Computed values

ωB97M-V//ωB97X-D3(BJ) gives the gas-phase oxidative addition Ru(acac)2(CO) + N2H4 → Ru(acac)2(NH2)2(CO) (acac: acetylacetonate) (remark: spin-contaminated) a Eckart tunneling factor at the highest transition state (100 °C) of 1.3, a Eckart tunneling factor at the highest transition state (200 °C) of 1.2, a Eckart tunneling factor at the highest transition state (300 °C) of 1.1 and a Eckart tunneling factor at the highest transition state (400 °C) of 1.1.
PBEsol ΔSCF on r2SCAN geometries gives an O atom (bonded to 2 Zr at 1.99 to 2.18 Å and 1 La at 2.19 Å; bonded to the added La; 2.6 Å into the monoclinic ZrO2(010) from the electrode's outer plane) at La on Ti's site (0.6 Å outside the electrode's outer plane) in a stack of monoclinic ZrO2(010) between TiN(001) electrodes with 5.5 more O per nm² (remark: atoms' shifts narrowly missed their lab check; one small model of the interface; the oxide's binding energies are probably too high) a core-level O 1s binding energy (from the Fermi level, calibrated to one measured line) of 529.91 eV.
HSE06 gives interstitial-type O defect near the boundary of a SiO₂ layer on Si₃N₄ (host a-SiO₂, depth from interface 1: 3.0 Å, bonded neighbors: 2 Si at q = 0, 2 Si at q = -2) (remark: one site in one model; a metastable level; the defect moves or rebonds away from this site; its depth differs with its charge; this method missed its lab check) a transition level above valence band of amorphous Si3N4 (0/-1) of 1.70 eV, a transition level below conduction band of amorphous Si3N4 (0/-1) of 2.74 eV, a transition level above valence band of amorphous SiO2 (0/-1) of 4.09 eV and a transition level below conduction band of amorphous SiO2 (0/-1) of 3.38 eV.
G0W0@ωB97X-D3(BJ)//ωB97X-D3(BJ) gives gaseous RuOCl (name: chlorooxoruthenium) (remark: not checked against measurements; a ground state's spin is unsure) a binding energy of occupied level 13 (counted from the highest, with levels of like energy grouped) of 14.1 eV, a binding energy of occupied level 14 (counted from the highest, with levels of like energy grouped) of 14.9 eV, a binding energy of occupied level 15 (counted from the highest, with levels of like energy grouped) of 15.2 eV, a binding energy of occupied level 16 (counted from the highest, with levels of like energy grouped) of 24.4 eV, a binding energy of occupied level 17 (counted from the highest, with levels of like energy grouped) of 28.1 eV and a binding energy of occupied level 18 (counted from the highest, with levels of like energy grouped) of 29.5 eV.
r2SCAN predicts that an O atom (bonded to 2 In, 1 Ga and 1 Zn; 2.67 Å from the defect) at interstitial H (charge -1; as H on metal; nearest metals In at 1.8 Å, Zn at 2.0 Å, Ga at 2.7 Å, In at 2.8 Å and Zn at 2.9 Å) in In-Ga-Zn oxide (amorphous, 3:1:2 metal atomic ratio) (remark: not checked against measurements; a learned potential made the glass; usually not the lowest form at this charge; includes a lasting rearrangement of the glass; without the cell's charged background, about 0.2 eV higher per unit of positive charge; with the core hole its sign may differ) has an initial-state O 1s binding-energy shift (relative to its element's mean in the defect-free film) of 0.41 eV and an initial-state O 1s binding-energy shift (relative to the same atom without the defect) of 0.22 eV.
LAK ΔSCF on r2SCAN geometries gives an O atom (of a hydroxyl; neighbours Ga at 1.92 Å (which has 4 O), Zn at 2.04 Å (4 O), Zn at 2.43 Å (5 O); H at 0.992 Å; 0.99 Å from the defect) at interstitial H (charge -1; as a hydroxyl; nearest metals Zn at 2.3 Å, Ga at 2.4 Å, Ga at 2.5 Å, Ga at 2.7 Å and Ga at 2.8 Å) in amorphous Ga-Zn-O with Ga:Zn = 2:1 (remark: a learned potential made the glass; metals trap two of the electrons; includes a lasting rearrangement of the glass; without the cell's charged background, about 0.2 eV higher per unit of positive charge) a core-level O 1s binding-energy shift (relative to its element's mean in the defect-free film) of 1.26 eV.
RPBE at r2SCAN's lattice gives a defect pair of antisite C on the Si sublattice and N replacing C (C_Si–N_C) in 4H-SiC (4H polytype, charge -1, Cs symmetry, atom: the defect's N, with 3 Si as neighbours) a single-atom (Einstein) wavenumber (stiffest axis, with all other atoms held) of 751 cm-1.
PBEsol ΔSCF on r2SCAN+rVV10 geometries predicts that a surface Ti atom (bonded to 5 O, and to N of the adsorbate; 1.0 Å below the adsorbate-free surface's top heavy atom) beside the adsorbed product of the step NH3 → NH2* + H* (NH3 dissociates at a bond to H) on bare TiO₂ rutile (110) surface (surface coverage 0.87 nm⁻²) (remark: its calibration, in a metal, may not carry over; the product may have lower forms; less sure, as electrons probably drifted into a level that the hole pulls down; less sure for a transition metal in a compound) has a core-level Ti 2p3/2 binding energy (from the vacuum level of the adsorbate-free surface, calibrated to one measured line) of 463.40 eV.